First-principles data

crystal; symmetry; system; theory; remark; result
La2NS; R-3m; -; r2SCAN; -; incompressibility 103 GPa
TmPt9Sn2; P-3m1; -; r2SCAN; -; "shear modulus G 71 GPa; tensile modulus 191 GPa"
lead tin oxide PbSn3O8; Cmmm; -; the Wannier-Mott model (on r2SCAN's masses and permittivity); by the Wannier-Mott model; calculated exciton binding energy included in the optical gap 0.09 eV
Rh6InAl4Sn intermetallic; Immm; (001) surface plane; RPBE; -; CO adsorption energy (RPBE) -0.18 eV
Co4Ni5 intermetallic; I4/mmm; -; r2SCAN; -; "shear modulus G 92 GPa; tensile modulus 242 GPa"
NaAsTe; R-3; -; r2SCAN; -; total magnetic moment per atom 0.00 μB per atom
B1 YTe; -; -; r2SCAN; -; ΔHf -1.52 eV per atom
LaY2Ni2CuSi5S; Pmmn; -; r2SCAN; -; "shear modulus G 65 GPa; tensile modulus 163 GPa"
lutetium gold tantalum oxide Lu12AuTa3O28; P2; -; r2SCANh; -; atomic volume 12.6 Å³/atom
tin niobium sulfide SnNbS2; P21/c; -; r2SCAN+rVV10; -; incompressibility 63 GPa
Zn2PN3; Cmc21; -; r2SCAN; -; "mass per unit volume 5.39 g/cm^3; E_compound − E_competing phases -202 meV atom⁻¹; cohesive energy (E_coh) 3.98 eV per atom"
barium bismuth telluride Ba7Bi2Te4; P1; -; HSE06; -; calculated band gap 1.81 eV